Calculated properties

Ru3V, (111)-oriented film, approximately 9 Å thick, with Ir on the outermost Ru sites by LDA (remark: doubtful) -> DOS near EF (about ±0.2 eV) 1.080 states/eV per atom
AgRhSr4 (1 1 0) surface (space group C2/c), 14.3 Å slab by r2SCAN+D3(BJ)-ATM -> DOS near EF (about ±0.2 eV) 0.625 states/eV per atom